Ag4Zn2InGa (space group Cmmm, No. 65) was studied in GGA-PBEsol, where its heat of formation equals -0.01 eV per atom.
Ca2BiSbO6 (space group R-3, No. 148) was studied in HSE06, where its heat of formation equals -2.03 eV per atom.
Within WC, Y2Ru2Zn (space group Immm) is found to have a heat of formation of -0.35 eV per atom.
Within LDA, TiTe2S (space group P21/m, No. 11) (remark: doubtful: it includes the strain energy of another functional's geometry) is found to have a heat of formation of -0.75 eV per atom.
Within LDA, Ba2ZrSnN4 (space group I-4, No. 82) (remark: doubtful: it includes the strain energy of another functional's geometry) is found to have a heat of formation of -1.01 eV per atom.
CaY2SnN (space group P4/mmm, No. 123) was studied in PET-MAD-S 1.6 (machine-learned potential), where its heat of formation equals -1.22 eV per atom.
ZrW2Mo2C5 (space group P3m1, No. 156) was studied in r²SCAN, where its heat of formation equals -0.18 eV per atom.
NaCaBN2 (space group I-4m2, No. 119) was studied in RPA@r²SCAN, where its heat of formation equals -0.95 eV per atom.